DFT results

Task: estimate the r2SCAN result for Sr3Cu2Si3 (Cmcm).
Answer: volume per atom 24 Å³ per atom

Task: estimate the a learned potential, Reuss's bound at 300 K, on a structure that the potential relaxed and DFT didn't result for yttrium monosulfide (Fm-3m, no. 225).
Answer: Reuss bulk modulus at 300 K from a machine-learning interatomic potential 104.3 GPa
Experiment gives it a bulk modulus of 96.95 GPa.

Q: What does r2SCAN give for Mo2BC (Cmcm)?
A: The phonon-limited resistivity at 300 K along the most conductive direction (r2SCAN, with any spin-orbit correction) is 35.44 μΩ cm.

Q: What does r2SCAN give for Er2NiSn6 (Cmmm, no. 65) (remark: 4f moments left out)?
A: The magnetization M is 0.0 μ_B/atom.

Task: estimate the HSE06 result for ZnWN2 (P63/mmc, no. 194).
Answer: min[E_CB2(k) − E_CB1(k)] for k near the CBM (HSE06, up to 5 eV) 1.30 eV

Q: What does r2SCAN+U+rVV10 give for VWO5 (P4/n, no. 85)?
A: The bulk elastic modulus is 36 GPa.

Q: What does HSE06 give for Zn2In2O5 (Cm, no. 8)?
A: The calculated electronic band gap is 2.4 eV.
In experiments on Zn2In2O5 (phase not stated), the band gap is 2.9 eV (3.6e+20 carriers per cm³).

Q: What does HSE06 give for CaSiO3 (C2/c) (temperature: 300)?
A: The c-axis κl at T = 300 K obtained by solving the BTE at the HSE06 level is 6.02 W/(m K).
Measurements on CaSiO3 (wollastonite, P-1) find a thermal conductivity of 2.6 W/(m K) (ceramic).

Task: estimate the PBEsol result for BaRhBi (C2/m, no. 12).
Answer: rigidity modulus 18 GPa and elastic modulus (E) 48 GPa

Task: estimate the HSE06 result for Sr2Zn3O5 (Amm2, no. 38).
Answer: volume per atom 15 Å³ per atom

Task: estimate the r2SCAN result for cobaltite (cobalt sulfarsenide).
Answer: magnetization M 0.0 μ_B/atom

Q: What does Meep, on r2SCAN give for CuHg2Se3 (Imm2, no. 44)?
A: The wire-grid PER at 365 nm is 13.4 dB and the wire-grid transmission for the passed polarisation at 365 nm is 68 %.